Calculated properties

| formula | symmetry | theory | net magnetic moment μ [μ_B/atom] |
|---|---|---|---|
| monoclinic Fr2PoO3 | P21/c | DFT-r2SCAN | 0.00 |
| rhombohedral Na2Sr3O4 | R-3m | r2SCAN+rVV10 | 0.00 |
| orthorhombic ScAlC | Cmcm | r2SCAN+rVV10 | 0.00 |
| olivine-type lithium magnesium orthophosphate | - | DFT-r2SCAN | 0.00 |
| Li3VO3 | R3m | DFT-r2SCAN | 0.00 |
| orthorhombic LiBeBi | Pnma | r2SCAN+rVV10 | 0.00 |
| triclinic BaUO2Br5F | P1 | DFT-r2SCAN | 0.00 |
| KNa3(SO4)2 | P-3 | DFT-r2SCAN | 0.00 |
| Cu3TaTeSe3 | R3m | r2SCAN+rVV10 | 0.00 |
| cubic thallium monoselenide | Pm-3m | DFT-r2SCAN | 0.00 |
| orthorhombic caesium peroxide | Immm | DFT-r2SCAN | 0.00 |
| monoclinic AsOBr | C2 | r2SCAN+rVV10 | 0.00 |
| cubic Mg3Hg4Pb | Im-3m | DFT-r2SCAN | 0.00 |
| orthorhombic CsLiZrS3 | Cmcm | DFT-r2SCAN | 0.00 |
| La3ONSe2 | C2/m | DFT-HSE06 | 0.00 |
| hexagonal Sc2MoTc3 | P63/mmc | DFT-r2SCAN | 0.00 |
| orthorhombic Ca2Yb2Sb2Te | P212121 | r2SCAN+rVV10 | 0.00 |
| monoclinic Cs4Sn2Bi3As | Cm | DFT-r2SCAN | 0.00 |
| tetragonal V2Pd | P4/nmm | DFT-r2SCAN | 0.00 |
| H3SI | R3m | r2SCAN+D4 | 0.00 |
| rhombohedral Sr3Au2Te2 | R-3m | DFT-PBE | 0.00 |
| tetragonal BaMg5In2Te | I4/mmm | r2SCAN+rVV10 | 0.00 |
| tetragonal Ta9O21(PO4) | I-4 | DFT-r2SCAN | 0.00 |
| Hf2GeTeSe | R3m | r2SCAN+rVV10 | 0.00 |